{"formula": "orthorhombic iridium monoboride", "sg": "Cmcm", "case": "-1.5% (010) biaxial strain", "xc": "HSE", "D(E) averaged from about 0.2 eV below to about 0.2 eV above EF [states/eV per atom]": 0.078, "strain-induced change in total energy [meV atom⁻¹]": 10.38, "mean in-plane stress (negative in compression) [GPa]": -9.919}
{"formula": "KPbTa2O6", "sg": "Fm-3m", "case": "+2% uniaxial strain along [110], other dimensions held", "xc": "r²SCAN", "D(E) averaged from about 0.2 eV below to about 0.2 eV above EF [states/eV per atom]": 0.246, "strain-induced change in total energy [meV atom⁻¹]": 4.841, "uniaxial stress (+ tensile, − compressive) [GPa]": 6.217}